First-principles data

K4BiSbO5 (Amm2) | DFT (PBE) (remark: doubtful: the cell and its end members may not have kept one structure) | alloy formation enthalpy from the Amm2 parent compounds K4Sb2O5 and K4Bi2O5: 18.98 meV per atom